First-principles data

| crystal | space group | method | lattice parameter a [Å] | c-axis lattice parameter [Å] |
|---|---|---|---|---|
| Cs3As2Cl9 | P-3m1 | DFT-HSE06 | 7.585 | 9.117 |
| ZrRuI6 | P31m | r²SCAN+rVV10 | 7.157 | 6.490 |